Within r2SCAN, Ho2O2(CN2) [P-3m1] (temp. 300 K) is found to have a cubic forces at classical thermal displacements percent of harmonic of 16, a four phonon percent of heat carrying phonons scattering of 12 and a tunnelling percent of conductivity of 2.
NdTeF [P4/nmm] (at 300 K) was studied in r2SCAN, where its cubic forces at classical thermal displacements percent of harmonic equals 16, its four phonon percent of heat carrying phonons scattering equals 9 and its tunnelling percent of conductivity equals 5.
Within r2SCAN, Ca3UO6 [R-3] (at 300 K) is found to have a cubic forces at classical thermal displacements percent of harmonic of 14, a four phonon percent of heat carrying phonons scattering of 3 and a tunnelling percent of conductivity of 7.
Ba4TeSeS2 [P2/m] (temp. 300 K) was studied in r2SCAN+rVV10, where its cubic forces at classical thermal displacements percent of harmonic equals 19, its four phonon percent of heat carrying phonons scattering equals 8 and its tunnelling percent of conductivity equals 4.
La3ZnAlS7 [P63] (temp. 600 K) was studied in r2SCAN, where its cubic forces at classical thermal displacements percent of harmonic equals 25, its four phonon percent of heat carrying phonons scattering equals 14 and its tunnelling percent of conductivity equals 26.
inverse spinel Zn2SnO4 [Imma] (temp. 600 K) was studied in r2SCAN, where its cubic forces at classical thermal displacements percent of harmonic equals 23, its four phonon percent of heat carrying phonons scattering equals 13 and its tunnelling percent of conductivity equals 10.
Within r2SCAN, NaSr3TaO6 [R-3c] (temp. 300 K) is found to have a cubic forces at classical thermal displacements percent of harmonic of 17, a four phonon percent of heat carrying phonons scattering of 7 and a tunnelling percent of conductivity of 10.
Within r2SCAN+rVV10, Cd2TeS [P-4m2] (at 300 K) is found to have a cubic forces at classical thermal displacements percent of harmonic of 25, a four phonon percent of heat carrying phonons scattering of 31 and a tunnelling percent of conductivity of 1.
Bi2CuO4 [I4cm] (at 300 K) was studied in r2SCAN, where its cubic forces at classical thermal displacements percent of harmonic equals 17, its four phonon percent of heat carrying phonons scattering equals 7 and its tunnelling percent of conductivity equals 6.
Within r2SCAN, Sr3Pd2O6 [C2/c] (at 600 K) is found to have a cubic forces at classical thermal displacements percent of harmonic of 22, a four phonon percent of heat carrying phonons scattering of 10 and a tunnelling percent of conductivity of 17.
Within r2SCAN, TiFeRuGe [F-43m] (temp. 600 K) is found to have a cubic forces at classical thermal displacements percent of harmonic of 15, a four phonon percent of heat carrying phonons scattering of 14 and a tunnelling percent of conductivity of 1.
Within r2SCAN, RuSbAs [Pmn21] (at 600 K) is found to have a cubic forces at classical thermal displacements percent of harmonic of 18, a four phonon percent of heat carrying phonons scattering of 9 and a tunnelling percent of conductivity of 1.
Sr2CaP2 [Cmc21] (at 600 K) was studied in r2SCAN+rVV10, where its cubic forces at classical thermal displacements percent of harmonic equals 24, its four phonon percent of heat carrying phonons scattering equals 9 and its tunnelling percent of conductivity equals 20.
tetragonal LaOF [P4/nmm] (temp. 600 K) was studied in r2SCAN, where its cubic forces at classical thermal displacements percent of harmonic equals 20, its four phonon percent of heat carrying phonons scattering equals 12 and its tunnelling percent of conductivity equals 9.
Within r2SCAN+rVV10, AgCuHgGeSe4 [I-4] (at 300 K) is found to have a cubic forces at classical thermal displacements percent of harmonic of 24, a four phonon percent of heat carrying phonons scattering of 33 and a tunnelling percent of conductivity of 19.
ilmenite-type TiSnO3 (temp. 600 K) was studied in r2SCAN+rVV10, where its cubic forces at classical thermal displacements percent of harmonic equals 23, its four phonon percent of heat carrying phonons scattering equals 12 and its tunnelling percent of conductivity equals 11.